DFT results

A (100) slab of As2CaFeNi (about 8 Å thick, with P for the outermost As) was studied in PBEsol+DMFT, where its largest lasting moment of a d shell in the paramagnet equals 1.194 μB, its largest instantaneous moment of a d shell equals 2.022 μB and its mass enhancement of the quasiparticles equals 2.175.
Within PBEsol+DMFT, the (0001) surface of Fe2Al (P-3m1) (7.6 Å film) is found to have a largest lasting moment of a d shell in the paramagnet of 2.261 μB and a largest instantaneous moment of a d shell of 2.509 μB.
Within PBEsol+DMFT, AlPd2Pt (P4/mmm) is found to have a largest lasting moment of a d shell in the paramagnet of 0.046 μB, a largest instantaneous moment of a d shell of 0.734 μB and a mass enhancement of the quasiparticles of 1.044.
Within PBEsol+DMFT, Zr substituting for Pt in L12 TiPt3 (Pm-3m) (16.7% Zr) is found to have a largest lasting moment of a d shell in the paramagnet of 0.151 μB and a largest instantaneous moment of a d shell of 1.598 μB.
Within PBEsol+DMFT, a substitutional rhenium impurity at the gallium site (ReGa) in L21 Co2GaMn (25% Re) is found to have a largest lasting moment of a d shell in the paramagnet of 3.513 μB and a largest instantaneous moment of a d shell of 3.667 μB.
BaO3V (R-3m) was studied in PBEsol+DMFT, where its largest lasting moment of a d shell in the paramagnet equals 0.467 μB, its largest instantaneous moment of a d shell equals 1.597 μB and its mass enhancement of the quasiparticles equals 1.683.
Within PBEsol+DMFT, Ni substituting for Bi in tetragonal zircon BiVO4 (I41/amd) (1 in 8) is found to have a largest lasting moment of a d shell in the paramagnet of 1.750 μB and a largest instantaneous moment of a d shell of 1.823 μB.
Within PBEsol+DMFT, Cu4NiPt2 (C2/m) is found to have a largest lasting moment of a d shell in the paramagnet of 0.381 μB, a largest instantaneous moment of a d shell of 1.046 μB and a mass enhancement of the quasiparticles of 1.720.